crystal	space group	case	theory	V/N [Å3/atom]
CdPb4Se5	I4/mmm	-	DFT-LDA	27.0
hexagonal AlC6Si5Zr12	P-62m, #189	-	r²SCAN	16.4
monoclinic Li2ScTe4Y	P2/m, #10	-	GGA-PBEsol	26.2
trigonal HfSe10Sn4	P-3m1, #164	-1.5% biaxial strain in the (0001) plane	SevenNet-l3i5+D3(BJ) (machine-learned potential)	25.5